We ran MACE-MPA-0 (machine-learned potential) on Hf4Se (I-42d) and found that its formation energy is -0.39 eV per atom.

We ran GGA-PBEsol on Cr substituting for Sc in rock-salt ScS (Fm-3m) (1 in 16) (remark: doubtful: two programs disagree under PBEsol) and found that its substitution energy is 3.25 eV.

When the (11-20) face of SnGe8C (R3m, rhombohedral) (5.9-Å-thick slab) is calculated with HSE (remark: doubtful: it includes the strain energy of another functional's geometry), the surface energy is 0.63 J/m².

When the (001) face of SrIrIn2Ga2 (Pmma, orthorhombic) (21.8-Å-thick slab) is calculated with r²SCAN, the work function is 3.07 eV.

We ran r²SCAN on a neutral Ni vacancy (next to 12 Ni) in TaNi7 (Fm-3m) (32-atom cell) and found that its density of states within about 0.4 eV of the Fermi level is 0.807 states/eV per atom, its spin polarisation near the Fermi level is -62.32 %, its net spin moment of the cell is 8.615 μB and its largest spin moment on one atom is 1.014 μB.

We ran GGA-PBEsol on NiPdAuZn3 (I4/mmm) and found that its formation energy is -0.35 eV per atom.

When HfTi2Se6 (P-31c, trigonal) is calculated with r²SCAN+D3(BJ), the formation energy is -1.38 eV per atom.

When a neutral cadmium vacancy in ZrCd3 (Pm-3m, cubic) (32-atom host supercell) is calculated with GAM, the density of states within about 0.4 eV of the Fermi level is 0.790 states/eV per atom.